Calculated properties

Within DFT-PBEsol, monoclinic MoNbAs3 (space group C2/m) is found to have a lowest zone-center optical phonon frequency (negative if imaginary) of 91.48 1/cm. tetragonal La4O3 (space group I4/mmm) (biaxial ε∥ = -0.5%, (001) plane) was studied in DFT-HSE06, where its mean density of states in a window of roughly ±0.2 eV centred on EF equals 0.437 states/eV per atom.